Calculated properties

Zr4CoNiPt2 (Pm); SCAN; near-Fermi-level density of states (DOS, window half-width ≈ 0.4 eV) 0.728 states/eV per atom
Mg3RhAg (Cmcm), neutral C interstitial, 30-atom cell; HSE06; near-Fermi-level density of states (DOS, window half-width ≈ 0.4 eV) 0.322 states/eV per atom
CaMgZn2Al (I-4m2), neutral interstitial magnesium, supercell size: 25 atoms; PBEsol; near-Fermi-level density of states (DOS, window half-width ≈ 0.4 eV) 0.436 states/eV per atom
Ir2Rh7 (P-31m), nickel replacing iridium, site fraction 1/6; HSE06; near-Fermi-level density of states (DOS, window half-width ≈ 0.4 eV) 0.945 states/eV per atom
YbGa2Al2 (I4/mmm), neutral Ga vacancy, 25-atom cell; r²SCAN+SOC; near-Fermi-level density of states (DOS, window half-width ≈ 0.4 eV) 1.890 states/eV per atom
NbWMo2Se8 (Imm2), neutral selenium-site vacancy (site 3 of 4), supercell size: 24 atoms; r²SCAN+rVV10; near-Fermi-level density of states (DOS, window half-width ≈ 0.4 eV) 0.338 states/eV per atom
HfIrGa5 (P4/mmm), germanium replacing gallium (12-fold site), 10% Ge-doped; PBEsol; near-Fermi-level density of states (DOS, window half-width ≈ 0.4 eV) 0.368 states/eV per atom
CaYPd4In2 (P-6m2); r²SCAN+rVV10; near-Fermi-level density of states (DOS, window half-width ≈ 0.4 eV) 0.470 states/eV per atom